## surface reaction SiH$_{3}$OCH$_{3}$(a) → CH$_{3}$O(a) + SiH$_{3}$(a) on ZrSi$_{2}$(021) terminated by Si (cell with c < a < b)
rev-vdW-DF2 results
O-Si distance in the transition state (breaking bond): 2.45 Å
magnitude of the transition state's imaginary frequency (rigid slab): 200 cm-1
net Bader charge on the adsorbate in the transition state: -1.09 e
zero-point correction to the forward barrier: -0.05 eV